Simulation summary

Formula	Symmetry	System	measured	Functional	Result
YSc$_2$Al$_2$N$_5$	C2/m	-	-	DFT-r2SCAN	hole mass (harmonic mean over directions) 0.478 m_e
Cd$_2$Hg$_2$Se$_3$Te	P3m1	$\mathrm{Hg_{Cd}}$[0] defect (next to 1 Se and 3 Te), supercell of 32 atoms	-	DFT-r2SCAN	mean outward shift of the defect site's first shell of neighbours 0.013 Å; largest shift of a host atom 0.018 Å
Mg$_4$CuIn	C2/c	-	-	DFT-HSE06	density of states within about 0.4 eV of the Fermi level 0.318 states/eV per atom
Ag$_2$In$_3$	C2/m	-	-	DFT-r2SCAN	volume 21.6 Å³/atom
ZrCrB	P4/nmm	-	-	SevenNet-0 (machine-learned potential)	energy of formation -0.43 eV/atom
cadmium oxide(0001) surface	P6$_3$/mmc	11.8 Å slab	bulk CdO (Fm-3m): optical gap 2.1 eV (mostly optical gaps, may exceed electronic gap)	HSE12	calculated band gap 1.94 eV
Sr2CdPAs	Cmc21	-	-	SevenNet-0 (machine-learned potential)	shear modulus (Hill average) 17.46 GPa; Young's modulus (Hill average) 45.70 GPa; highest zone-centre vibration of the computed cell 219.4 cm⁻¹; Poisson's ratio (Hill average) 0.309; longitudinal speed of sound in a polycrystal 3.731 km/s; transverse speed of sound in a polycrystal 1.962 km/s
Ca$_5$AuZn$_4$	P4/mmm	$\mathrm{Sr_{Ca}}$ defect (site 2 of 3), doped with 20% strontium	-	DFT-r2SCAN	lattice constant a 3.694 Å; lattice constant c 18.38 Å; mean distance from the doped site to its 8 nearest neighbours 3.332 Å; change in volume per atom 3.396 %